Computed values

NaCuCdF6 [P-31c] | r²SCAN | magnitude of the Cu quadrupole coupling constant 2.18 MHz | highest Cu NQR frequency 1.09 MHz | electric field gradient Vzz at Cd 7.56 ×10²¹ V/m² | EFG asymmetry parameter η at the Cd site 0.00 | electric field gradient Vzz at F 11.2 ×10²¹ V/m² | EFG asymmetry parameter η at the F site 0.71
Zn9Co2Sr [I4_1/amd] | r²SCAN | magnitude of the Co quadrupole coupling constant 64.4 MHz | highest Co NQR frequency 13.0 MHz
Al2ZnCu4Zr [R-3m] | r²SCAN | magnitude of the Zn quadrupole coupling constant 2.36 MHz | highest Zn NQR frequency 0.708 MHz | electric field gradient Vzz at Al 1.53 ×10²¹ V/m² | EFG asymmetry parameter η at the Al site 0.00 | magnitude of the Al quadrupole coupling constant 5.43 MHz | highest Al NQR frequency 1.63 MHz
GaNbIr2 [P4/mmm] | r²SCAN | magnitude of the Ga quadrupole coupling constant 7.95 MHz | highest Ga NQR frequency 3.97 MHz
RuMoVTa [P4mm] | r²SCAN | magnitude of the V quadrupole coupling constant 0.612 MHz | highest V NQR frequency 0.131 MHz | electric field gradient Vzz at Mo 6.39 ×10²¹ V/m² | EFG asymmetry parameter η at the Mo site 0.00 | magnitude of the Mo quadrupole coupling constant 3.40 MHz | highest Mo NQR frequency 1.02 MHz
NaClO2·3H2O [P-1] | r2SCAN+rVV10 | magnitude of the Cl quadrupole coupling constant 104 MHz | highest Cl NQR frequency 54.1 MHz
NiCuCsF5 [Imma] | r2SCAN+U | magnitude of the Cu quadrupole coupling constant 49.9 MHz | highest Cu NQR frequency 24.9 MHz | electric field gradient Vzz at Ni -1.54 ×10²¹ V/m² | EFG asymmetry parameter η at the Ni site 0.14 | magnitude of the Ni quadrupole coupling constant 6.02 MHz | highest Ni NQR frequency 3.02 MHz
NpCs2S2Cl2 [I4/mmm] | r2SCAN+rVV10 | magnitude of the S quadrupole coupling constant 2.12 MHz | highest S NQR frequency 1.07 MHz | electric field gradient Vzz at Cl 3.55 ×10²¹ V/m² | EFG asymmetry parameter η at the Cl site 0.01 | magnitude of the Cl quadrupole coupling constant 7.02 MHz | highest Cl NQR frequency 3.51 MHz
Sr2ScPd3Sb4 [P-4m2] | r²SCAN | magnitude of the Sc quadrupole coupling constant 1.96 MHz | highest Sc NQR frequency 0.419 MHz
CuMgP [P-62m] | r²SCAN | magnitude of the Cu quadrupole coupling constant 10.3 MHz | highest Cu NQR frequency 5.14 MHz
GaSBr7 [Pc] | r2SCAN+rVV10 | magnitude of the S quadrupole coupling constant 22.8 MHz | highest S NQR frequency 11.5 MHz
TiNb2B2 [P4/mbm] | r²SCAN | magnitude of the Nb quadrupole coupling constant 43.5 MHz | highest Nb NQR frequency 7.15 MHz | electric field gradient Vzz at B 0.03 ×10²¹ V/m²
Cu3PdCa2Sb4 [P-4m2] | r²SCAN | magnitude of the Pd quadrupole coupling constant 6.68 MHz | highest Pd NQR frequency 2.01 MHz
InLiTeSe [Cc] | r2SCAN+rVV10 | magnitude of the In quadrupole coupling constant 11.5 MHz | highest In NQR frequency 1.87 MHz | electric field gradient Vzz at Te -38.1 ×10²¹ V/m² | EFG asymmetry parameter η at the Te site 0.58 | electric field gradient Vzz at Se -22.5 ×10²¹ V/m² | EFG asymmetry parameter η at the Se site 0.74
InCo4Ge6 [I-42m] | r²SCAN | magnitude of the In quadrupole coupling constant 231 MHz | highest In NQR frequency 38.4 MHz
AlTa [Cmmm] | r²SCAN | magnitude of the Al quadrupole coupling constant 9.39 MHz | highest Al NQR frequency 2.81 MHz
VNbSe4 [P2/m] | r2SCAN+rVV10 | magnitude of the V quadrupole coupling constant 6.27 MHz | highest V NQR frequency 1.34 MHz
Ti3BO [Cmcm] | r²SCAN | magnitude of the O quadrupole coupling constant 1.06 MHz | highest O NQR frequency 0.281 MHz
NbZnMg30O32 [P4/mmm] | r²SCAN | magnitude of the Nb quadrupole coupling constant 4.89 MHz | highest Nb NQR frequency 0.814 MHz
Cr2TcAsO6 [P1] | r2SCAN+U | magnitude of the As quadrupole coupling constant 129 MHz | highest As NQR frequency 64.7 MHz
C8H6ClN3O [P-1] | r2SCAN+rVV10 | magnitude of the Cl quadrupole coupling constant 67.7 MHz | highest Cl NQR frequency 33.9 MHz
Fe14MnCr [Cmmm] | r²SCAN | magnitude of the Mn quadrupole coupling constant 29.8 MHz | highest Mn NQR frequency 8.38 MHz
SrMgCuZn2 [Imm2] | r²SCAN | magnitude of the Mg quadrupole coupling constant 1.80 MHz | highest Mg NQR frequency 0.513 MHz | electric field gradient Vzz at Cu 2.65 ×10²¹ V/m² | EFG asymmetry parameter η at the Cu site 0.59 | magnitude of the Cu quadrupole coupling constant 14.1 MHz | highest Cu NQR frequency 7.46 MHz
Bi2RuY5 [Pnma] | r2SCAN+rVV10 | magnitude of the Bi quadrupole coupling constant 110 MHz | highest Bi NQR frequency 16.9 MHz
Co2Cu4YCaSr4O14 [C2/m] | r2SCAN+U | magnitude of the Co quadrupole coupling constant 53.9 MHz | highest Co NQR frequency 10.9 MHz
InZnF3 [Cmcm] | r2SCAN+rVV10 | magnitude of the In quadrupole coupling constant 238 MHz | highest In NQR frequency 39.7 MHz
Ni7SbAs2 [I4/mmm] | r²SCAN | magnitude of the As quadrupole coupling constant 24.7 MHz | highest As NQR frequency 12.4 MHz
Ti4CuGaC2 [P-6m2] | r²SCAN | magnitude of the Ga quadrupole coupling constant 63.7 MHz | highest Ga NQR frequency 31.9 MHz | electric field gradient Vzz at C 0.21 ×10²¹ V/m² | EFG asymmetry parameter η at the C site 0.00
Al2Hf2Sc [P4/mbm] | r²SCAN | magnitude of the Hf quadrupole coupling constant 2127 MHz | highest Hf NQR frequency 448 MHz | electric field gradient Vzz at Al 1.93 ×10²¹ V/m² | EFG asymmetry parameter η at the Al site 0.04 | magnitude of the Al quadrupole coupling constant 6.85 MHz | highest Al NQR frequency 2.06 MHz
CrRh5Cu2 [I4/mmm] | r²SCAN | magnitude of the Cu quadrupole coupling constant 0.645 MHz | highest Cu NQR frequency 0.322 MHz
Al3ZnLa3Ge2 [P-62m] | r²SCAN | magnitude of the Zn quadrupole coupling constant 4.93 MHz | highest Zn NQR frequency 1.48 MHz | electric field gradient Vzz at Al 0.89 ×10²¹ V/m² | EFG asymmetry parameter η at the Al site 0.02 | magnitude of the Al quadrupole coupling constant 3.16 MHz | highest Al NQR frequency 0.947 MHz
CuY3S2 [Immm] | r²SCAN | magnitude of the S quadrupole coupling constant 0.262 MHz | highest S NQR frequency 0.133 MHz